{"formula": "NaNb3O8", "sg": "Pmmn", "xc": "DFT-r2SCAN", "lowest energy change on exchanging the positions of two dissimilar atoms [eV]": 2.66}
{"formula": "CuInSiS4", "sg": "I-4", "xc": "DFT-HSE06", "computed smallest direct gap [eV]": 2.88, "computed band gap with SOC [eV]": 2.75, "mass per unit volume [g cm⁻³]": 3.58, "E_hull (compound itself excluded from the hull) [meV/atom]": 5}
{"formula": "LiYSi", "sg": "P-62m", "xc": "DFT-r2SCAN", "net magnetization [μ_B/atom]": 0.00}
{"formula": "O4SiZn2 phase IV", "xc": "DFT-r2SCAN", "mass per unit volume [g cm⁻³]": 4.59, "E_hull (compound itself excluded from the hull) [meV/atom]": 45, "energy of cohesion [eV/atom]": 4.93, "expt.": "O4SiZn2 (willemite, R-3): density 4 g/cm³ (specific gravity)"}
{"formula": "Sn2P2S6", "sg": "R-3", "case": "(0001) surface", "xc": "r2SCAN+rVV10", "electron affinity Eea calculated with a semilocal XC functional [eV]": 4.15, "semilocal ionization energy [eV]": 5.81}
{"formula": "C3Ca2K2O9", "sg": "R3", "xc": "r2SCAN+rVV10", "net magnetization [μ_B/atom]": 0.00}
{"formula": "PrTe4Tl", "sg": "P4/nbm", "xc": "r2SCANh", "E_f [eV/atom]": -0.92}
{"formula": "HfMgO3", "sg": "R3c", "xc": "NEVPT2", "Ni(II) ³T2 crystal-field band energy [eV]": 1.009, "position of the ³A_2(³F) → ³T_1(³F) band of Ni²⁺ [eV]": 1.71, "Ni²⁺ ³A_2 → ³T_1(P) transition energy [eV]": 3.30}
{"formula": "CuGaMg2Se4", "sg": "Pmn21", "xc": "r2SCAN+rVV10", "mass per unit volume [g cm⁻³]": 4.35, "E_hull (compound itself excluded from the hull) [meV/atom]": 40, "energy of cohesion [eV/atom]": 3.68}
{"formula": "MoRu", "sg": "Cmmm", "xc": "DFT-r2SCAN", "computed band gap [eV]": 0.00, "expt.": "Mo0.5Ru0.5 (alloy): band gap 0 eV (a metal, no gap)"}
{"formula": "V2CAs", "sg": "P63/mmc", "xc": "DFT-r2SCAN", "K0 [GPa]": 215}
{"formula": "CrB-type VB", "sg": "Cmcm", "xc": "DFT-r2SCAN", "surface energy γ of the lowest-energy face in its most stable termination at the boron-rich limit [J/m2]": 4.07, "Φ (lowest-energy face, lowest-energy termination, B-rich limit) [eV]": 3.83}
{"formula": "Hg3In2SSe5", "sg": "R3", "xc": "r2SCAN+rVV10", "donor level depth EC − ED (hydrogenic model) [meV]": 4.3, "donor Bohr radius [Å]": 102.3, "static dielectric constant for point-charge screening": 16.3}
{"formula": "Cu16O32TiY7", "sg": "P1", "xc": "r2SCAN+U", "remark": "the magnetic order is undecided", "net magnetization [μ_B/atom]": 0.02}
{"formula": "FeY", "sg": "R-3m", "xc": "r2SCAN+rVV10", "net magnetization [μ_B/atom]": 0.77}
{"formula": "Cu2GeTe4Tl2", "sg": "Fmm2", "xc": "DFT-HSE06", "computed smallest direct gap [eV]": 0.72, "computed band gap with SOC [eV]": 0.43}
{"formula": "NiZn5Zr", "sg": "P4/mmm", "xc": "DFT-r2SCAN", "volume [Å³/atom]": 15.6}
{"formula": "B2O6TlY(10-14) surface", "sg": "R-3", "xc": "DFT-r2SCAN", "surface energy γ [J/m2]": 0.77}
{"formula": "SrMg3Ag2", "sg": "P6/mmm", "xc": "r2SCAN+rVV10", "K0 [GPa]": 46}
{"formula": "pyrochlore Lu2Mn2O7", "xc": "a search for hops corrected in HSE06 (with a learned potential, which alone relaxed some or all structures)", "lowest barrier to long-range interstitial Cu migration with the HSE06 hybrid functional [eV]": 1.974}
{"formula": "ordered Cs0.5K0.5Te", "sg": "P-62m", "xc": "r2SCAN+rVV10", "volume [Å³/atom]": 48.0}
{"formula": "Al10CoRh3", "sg": "P63/mmc", "xc": "DFT-r2SCAN", "volume [Å³/atom]": 14.6}
{"formula": "Cr7Se8", "sg": "C2/m", "case": "(100) surface", "xc": "DFT-r2SCAN", "surface energy γ [J/m2]": 0.56}
{"formula": "ordered Cd0.2Zn0.8Te0.8Se0.2", "sg": "Imm2", "xc": "DFT-HSE06", "computed smallest direct gap [eV]": 2.03}